## Cd3SSe2 (P3m1)
GGA-PBE results
density: 5.113 g/cm^3
nearest-neighbor distance averaged over all atoms: 2.625 Å
lattice parameter a: 4.320 Å
unit cell dimension c: 10.59 Å
Cd-site bond length averaged over the 4 nearest neighbours: 2.647 Å

## gahnite (ZnAl2O4), ε_biax = -2.4% in the (001) plane
r²SCAN results
density: 4.722 g/cm^3
nearest-neighbor distance averaged over all atoms: 1.892 Å
shortest bond length from Zn to its first coordination sphere: 1.934 Å
first-shell Zn bond distance (max.): 1.934 Å
lattice strain Δd/d0 of the (001) planes: 2.617 %
observed: unstrained ZnAl2O4 (gahnite, Fd-3m): density 4.62 g/cm³ (298 K)

## Ga4N3P (P3m1)
GGA-PBEsol results
density: 5.504 g/cm^3
nearest-neighbor distance averaged over all atoms: 1.994 Å
lattice parameter a: 3.327 Å
unit cell dimension c: 11.08 Å
average distance from the Ga site to its first coordination shell: 1.994 Å

## ScIn3O6 (R32), R32 order with 50% unlike pairs
GGA-PBE results
density: 6.218 g/cm^3
nearest-neighbor distance averaged over all atoms: 2.137 Å
lattice parameter a: 5.525 Å
unit cell dimension c: 29.43 Å

## hexagonal VB2
r²SCAN results
density: 5.168 g/cm^3
nearest-neighbor distance averaged over all atoms: 1.914 Å
lattice parameter a: 2.987 Å
unit cell dimension c: 3.017 Å
V-site bond length averaged over the 12 nearest neighbours: 2.291 Å
observed: density 5.1 g/cm³ (AlB2 type, X-ray density), a = 3.01, c = 3.07 Å (C32)

## NiCu2Hg (P4/mmm)
LDA results
density: 12.68 g/cm^3
nearest-neighbor distance averaged over all atoms: 2.597 Å
lattice parameter a: 3.673 Å
unit cell dimension c: 3.751 Å
Hg-site bond length averaged over the 12 nearest neighbours: 2.616 Å

## LaTaP2F2 (R-3m)
GGA-PBE results
density: 6.030 g/cm^3
nearest-neighbor distance averaged over all atoms: 2.436 Å
lattice parameter a: 4.006 Å
unit cell dimension c: 24.95 Å
F-site bond length averaged over the 6 nearest neighbours: 2.314 Å

## ordered BaZr0.5Ti0.5O3 (Pmm2), initial structure: Pm
GGA-PBEsol results
density: 6.151 g/cm^3
nearest-neighbor distance averaged over all atoms: 2.138 Å
lattice parameter a: 4.094 Å
lattice parameter b: 8.103 Å
unit cell dimension c: 4.148 Å
minimum distance from Ti to any other atom: 1.830 Å

## Cs2KYCl6 (Fm-3m)
GGA-PBEsol results
density: 2.956 g/cm^3
nearest-neighbor distance averaged over all atoms: 2.900 Å
lattice parameter a: 11.09 Å
K-site bond length averaged over the 6 nearest neighbours: 2.942 Å
observed: a = 11.128 Å (elpasolite (cubic K2NaAlF6 type), powder X-ray diffraction)

## Hf2Ti2TaN5 (R3m)
GGA-PBE results
density: 10.94 g/cm^3
nearest-neighbor distance averaged over all atoms: 2.193 Å
lattice parameter a: 3.117 Å
unit cell dimension c: 38.09 Å
Ta-site bond length averaged over the 6 nearest neighbours: 2.208 Å

## GeBrI (P3m1)
rev-vdW-DF2 results
density: 4.776 g/cm^3
nearest-neighbor distance averaged over all atoms: 2.903 Å
lattice parameter a: 4.135 Å
unit cell dimension c: 6.561 Å
Ge-site bond length averaged over the 6 nearest neighbours: 2.926 Å

## MgCdZn2S4 (Cm)
GGA-PBEsol results
density: 3.838 g/cm^3
nearest-neighbor distance averaged over all atoms: 2.364 Å
lattice parameter a: 14.44 Å
lattice parameter b: 3.915 Å
unit cell dimension c: 6.824 Å
conventional-cell β: 117.4 deg